Computed values

| formula | symmetry | system | theory | remark | work function [eV] |
|---|---|---|---|---|---|
| BaAu4As2 | C2/m | (100) surface, 8.0 Å film | HISS | - | 4.56 |
| AlCrTi4N2(11-20) surface | P-6m2 | 5.9 Å thick | DFT (r2SCAN) | doubtful | 3.19 |